| formula | symmetry | system | functional | remark | result |
|---|---|---|---|---|---|
| diamond cubic Si | Fd-3m | interstitial As, charge +1, no free-carrier scattering, 1e20 defects/cm³ | HSE06 (partly with r2SCAN force constants) + T-matrix and Boltzmann transport | the same calculation in r2SCAN missed its lab check on dopants that give free carriers; from a small supercell, whose images affect the defect strongly | LTC at 300 K with the defect modelled as massless and altering only the interatomic force constants 82.3 W m⁻¹ K⁻¹ |
| amorphous Al2O3 on amorphous SiO2 | - | O atom (bonded to 1 Si at 1.64 Å and 1 Al at 1.68 Å with an angle of 129°; 3.5 Å from the defect's centre; 0.7 Å into the amorphous SiO2 from the interface) at interstitial H (charge +1; 1.5 Å into the amorphous SiO2 from the interface) in a stack | HSE06 ΔSCF | atoms' shifts narrowly missed their lab check; one small model of the interface; includes a wider rearrangement of the stack; not converged with the cell's size | O 1s core-level shift relative to the same atom in the defect-free structure 0.07 eV |
| OH⁻-mediated Si–O bond scission in the SiO₂ model cluster Si(OSiH₃)₂F-OSiH₃ in water | - | 3 further explicit waters, etchant at 1 mol/L, associative path | PBE0-D3(BJ)/SMD//B3LYP-D4 | this method missed its lab check; the change with temperature is unreliable | log10 of the Eyring rate constant per bond (s⁻¹) at 80 °C and 1 M etchant 4.3 |
| hydrogen diffusion in bulk body-centered cubic molybdenum | - | - | DFT-r2SCAN | this method missed its lab check | energy difference between substitutional H and the most stable state of H there 2.03 eV; excess energy of H on an interstitial site over the most favorable H configuration there 0.00 eV |
| indium gallium zinc oxide | P2/m | nitrogen interstitial defect (Nᵢ), with its cations ordered, net spin 0 μB at charge +5 and 1 μB at charge +4 | DFT-r2SCAN | one charge is never the lowest (negative U); an unsure charge correction; one charge would lose its carrier to a band; this method missed its lab check | trap level Et − Ev (4+/5+) -0.69 eV; trap depth Ec − Et (4+/5+) 2.48 eV |
| SiFCH₃* → SiCH₃* + F* on Ru/Si-terminated RuSi(110) with the CsCl structure | - | - | harmonic transition-state theory on RPBE//rev-vdW-DF2 | no saddle, and the path may rise further | log10(kf/s⁻¹) at 200 °C 5.9; log10(kf/s⁻¹) at 300 °C 7.1; log10(kf/s⁻¹) at 400 °C 7.9; lg(k_rev/s⁻¹) at 300 °C, site-normalised, unit coverages 12.0 |
| amorphous In-Ga-Zn-O (In:Ga:Zn = 1:1:4) | - | O atom (bonded to 4 Zn; to 3 Zn without the defect; 2.50 Å from the defect) at interstitial H (charge -1; as H on metal; nearest metals Zn at 1.7 Å, In at 1.9 Å, Zn at 2.5 Å, In at 2.9 Å and Zn at 3.2 Å) | DFT-r2SCAN | not checked against measurements; a learned potential made the glass; usually not the lowest form at this charge; without the cell's charged background, about 0.2 eV higher per unit of positive charge; with the core hole its sign may differ | initial-state ΔBE(O 1s) vs. the O mean in the defect-free film -0.06 eV; initial-state O 1s core-level binding energy shift relative to the same atom in the defect-free structure 0.23 eV |
| alpha-quartz silicon dioxide | - | pair made of carbon substituting for silicon and a copper interstitial defect (C_Si–Cuᵢ), charge 0, spin 1/2, about C2 symmetry, nucleus: O with 2 Si at 1.62 to 1.63 Å, 4.26 Å from the atom with the most spin, mean of 2 alike | PBEsol on HSE06 geometries | - | Fermi contact hyperfine coupling a_iso of ¹⁷O -1.39 MHz; axial component of the ¹⁷O hyperfine tensor, (A∥ − A_iso)/2 -1.43 MHz; quadrupolar coupling constant χ of oxygen-17 -4.66 MHz; site spin magnetisation (Voronoi-cell integration) 0.008 electrons |
| β-Si₃N₄(101̄0) slab with 4.5 HF adsorbed per nm² of its initially bare face | - | 1.32 nm² cell | r2SCAN+rVV10 | a rebuilt layer, which a real surface needn't reach | mean QTAIM (Bader) atomic charge of added H bonded to 1 N 0.40 e; average H–N distance for added H with 1 bonded N neighbours 1.010 Å |
| OH-covered wurtzite CoO(0001) (5.7 bridging OH/nm²) as a model for the native oxide on Co | - | reaction MoF6 → MoF5* + F*, 1.40 nm² cell | r2SCAN+rVV10 | not checked against measurements; a structure isn't fully relaxed; other bonds change too | E(adsorbed products) − E(separated reactants), with the surface annealed -3.49 eV |
| zirconium(III) bromide | P6₃/mcm | - | RPBE//rev-vdW-DF2 | not checked against measurements; has imaginary modes; open d shells are described poorly without a U | Gibbs energy of formation, harmonic approximation, 200 °C, Br₂ pressure 1 bar, from solid Zr -1.077 eV per atom; Gibbs energy of formation, harmonic approximation, 300 °C, Br₂ pressure 1 bar, from solid Zr -1.020 eV per atom; Gibbs energy of formation, harmonic approximation, 400 °C, Br₂ pressure 1 bar, from solid Zr -0.963 eV per atom |
| gas-phase reaction Sc(nPr)3 → Sc(nPr)2 + nPr | - | - | r2SCAN-D4//PBE0-D3(BJ) | not checked against measurements | reaction enthalpy for bond cleavage at 298 K 274.0 kJ/mol |
| m-hafnium dioxide | - | pair made of nitrogen substituting for oxygen and a hydrogen interstitial defect (N_O–Hᵢ), charge +1, spin 1/2, on the O site with 3 Hf at a mean 2.08 Å, about C1 symmetry, nucleus: O with 4 Hf at 2.16 to 2.30 Å and 1 H at 2.38 Å, 2.87 Å from the atom with the most spin | r2SCAN on HSE06 geometries | this charge is never the stable one | quadrupolar coupling constant χ of oxygen-17 -0.69 MHz; site spin magnetisation (Voronoi-cell integration) 0.022 electrons |
| amorphous In₂O₃ | - | O atom (bonded to 4 In; 2.53 Å from the defect) at an O vacancy (charge 0; the missing O was bonded to 4 In; nearest metals In at 2.0 Å, In at 2.0 Å, In at 2.4 Å, In at 2.7 Å and In at 4.0 Å) | HSE06 on r2SCAN geometries | such values missed their lab check; a learned potential made the glass; it may ionize in a larger cell | ¹⁷O quadrupole coupling constant (C_Q) -1.23 MHz |
| tungsten monocarbide | P6̄m2 | cobalt substituting for carbon (CoC), rich limits set by the pure elements or spontaneous vacancies, ignoring other compounds | RPBE on r2SCAN geometries | not checked against measurements | dissolution energy of Co from bulk Co (W-rich) 5.22 eV; dissolution energy of Co from bulk Co (C-rich) 5.62 eV |
| gas-phase reaction BiMe2(SiMe3) → BiMe2 + SiMe3 | - | - | ωB97M(2)//PBE0-D3(BJ) | not checked against measurements | reaction enthalpy for bond cleavage at 298 K 231.7 kJ/mol |
| magnesia | - | yttrium substituting for magnesium (YMg), charge +1 | DFT-r2SCAN | - | onsite force constant Φii of the yttrium atom along any direction 24.1 eV/Å² |
| AlN | P63mc | recoiling Al atom, wurtzite structure, bonded to 4 N, 192-atom cell at 0 K, kicked along [0.91 -0.22 -0.69 -1], 48° from pointing at a bonded neighbour, on a line that passes 0.9 Å from the N atom 4.3 Å ahead, one trajectory after a recoil of 42.8 eV | DFT-r2SCAN | not checked against measurements | stored energy of the relaxed damage 11.44 eV |
| Er-doped anatase TiO₂ with 2 Er substituting for Ti and 1 oxygen vacancy per 8 formula units | - | lowest arrangement found, stress-free, space group P1 | r2SCAN+rVV10 | not checked against measurements; the anatase cell is probably only metastable; the anatase cell is partly reconstructed; 4f levels left out | fractional contribution of oxygen to the valence band edge 0.90; fractional contribution of titanium to the valence band edge 0.07; fractional contribution of titanium to the conduction band edge 0.94; fractional contribution of oxygen to the conduction band edge 0.05 |
| porous organosilicate glass (SiCOH) with a CH3:Si ratio of 2:3 (Si₂₇C₁₈O₄₅H₅₄ model) | - | reaction Si-O + NH3 → Si-NH2 + H-O of one molecule with one Si-O bond, at one 1.62 Å bond picked as typical, with the attacked Si bonded to 3 O and 1 C, and the leaving O to 2 Si at an angle of 141° to the bond | r2SCAN on r2SCAN+rVV10 geometries | not checked against measurements; the glass is a bond-switching model | E(pre-reaction complex) − E(empty glass) − E(free molecule) -0.17 eV |
| Al₃YN₄ | Cm | indium substituting for yttrium (InY), an ordered alloy, in the growth that favours it most, with chemical potentials relative to the elements of 0 eV for In and -2.89 eV for Y | r2SCAN with HSE06 band edges | the host itself is unstable; the chemical potentials are unsure; not checked against measurements | formation energy E_f of the defect with charge 0 for a Fermi level at the top of the valence band -0.73 eV; formation energy with the Fermi level at midgap -0.73 eV |
| O vacancy at the 180° domain wall on (010) in polar orthorhombic (Pca2₁) ZrO₂ | - | with the tetragonal pattern reversed and the polar layers in register, which is locally Pbca, charge +2, defect at (0.25, 0.75, 0.25) of the non-polar parent's cell, 3-fold O site, one defect per 54 Å² of wall, wall moving with oxygen crossing the cation plane | r2SCAN on r2SCAN+rVV10 geometries | not checked against measurements | intrinsic domain-wall motion barrier (no defect) for the same wall area 0.688 eV |
| the gas-phase protolysis Ru(EtCp)(dmpd) + CH3OH → Ru(CH3O)(EtCp) + Hdmpd | - | Hdmpd: 2,4-dimethyl-1,3-pentadiene, dmpd: 2,4-dimethylpentadienyl | r2SCAN-D4//ωB97X-D3(BJ) | the same calculation in ωB97M-V missed its lab check on transition metals' reaction enthalpies | enthalpy change of the reaction at 298 K 162.9 kJ/mol |
| gaseous tert-butylamine (tBuNH2) | - | C atom (bonded to N and 3 C), isolated molecule | PBEsol ΔSCF on r2SCAN+rVV10 geometries | - | C 1s core-electron binding energy (CEBE) relative to vacuum after calibration to a single measured line 291.61 eV; XPS chemical shift of C 1s vs. C bonded to 4 H in CH₄(g) 0.77 eV |
| L12 Ga₃Sc | Pm3̄m | r2SCAN structure | r2SCAN + SOC | - | G/A (ballistic) across (001) 0.814 ×10¹⁵ S/m²; G/A (ballistic) across (110) 0.812 ×10¹⁵ S/m²; G/A (ballistic) across (111) 0.793 ×10¹⁵ S/m² |
| Zr₇As₄ | C2/m | r2SCAN structure, axes b < c < a | DFT-r2SCAN | - | resistivity-mean free path product ρλ in the constant-λ approximation (from the orientationally averaged conductivity) 28.5 ×10⁻¹⁶ Ω m² |
| acetylacetone (enol) adsorbed on W(110), with half a layer of O in threefold hollows (2×1) | - | coverage 0.88 per nm², intact | vdW-DF2 | - | min. d(O–W), adsorbate O to surface W 2.15 Å |
| amorphous In-Ga-Zn-O (In:Ga:Zn = 10:1:1) | - | In atom (bonded to 6 O; 3.62 Å from the defect) at interstitial H (charge +1; as a hydroxyl; nearest metals Zn at 2.2 Å, In at 2.6 Å, In at 2.7 Å, In at 2.8 Å and In at 2.9 Å) | DFT-r2SCAN | not checked against measurements; a learned potential made the glass; without the cell's charged background, about 0.2 eV higher per unit of positive charge; with the core hole its sign may differ | initial-state ΔBE(In 1s) vs. the In mean in the defect-free film 0.05 eV; initial-state In 1s core-level binding energy shift relative to the same atom in the defect-free structure 0.20 eV |
| zinc-blende AlAs | F-43m | C on As's site, charge -1, no free-carrier scattering, 1e20 defects/cm³ | r2SCAN + T-matrix and Boltzmann transport | this method missed its lab check on dopants that give free carriers | LTC at 300 K with the defect modelled solely by its mass difference ΔM 58.5 W m⁻¹ K⁻¹ |
| gaseous CH3NH2 | - | 10 Pa in 100 Pa of N2 | unimolecular rate theory on PBE0-D3(BJ) | the same calculation in ωB97M-V missed its lab check on main-group rates | log10 of the upper limit to the total single-step unimolecular decomposition rate in s⁻¹ at 100 °C -32.4; log10 of the upper limit to the total single-step unimolecular decomposition rate in s⁻¹ at 200 °C -22.4; log10 of the upper limit to the total single-step unimolecular decomposition rate in s⁻¹ at 300 °C -16.0; log10 of the upper limit to the total single-step unimolecular decomposition rate in s⁻¹ at 400 °C -11.5 |
| cyclo[CH(CH₂CH₃)CH₂CH₂CH₂CH₂]* + * → cyclo[C(CH₂CH₃)CH₂CH₂CH₂CH₂]* + H* over Ir(111) | - | - | RPBE//rev-vdW-DF2 | further bonds break past the saddle | apparent activation barrier, referenced to the gas-phase reactant 1.24 eV |
| amorphous In-Ga-Zn-O (In:Ga:Zn = 2:1:1) | - | O atom (neighbours Ga at 1.88 Å (which has 4 O), In at 2.12 Å (5 O), In at 2.27 Å (6 O), In at 2.51 Å (5 O); 2.84 Å from the defect) at an O vacancy holding one H (charge +1; as H on metal; the missing O was bonded to 3 In and 1 Ga; nearest metals In at 2.0 Å, Ga at 2.0 Å, In at 2.7 Å, In at 3.3 Å and Ga at 3.6 Å) | HSE06 on r2SCAN geometries | such values missed their lab check; a learned potential made the glass | ¹⁷O quadrupole coupling constant (C_Q) -1.69 MHz; electric-field-gradient (EFG) asymmetry η 0.85 |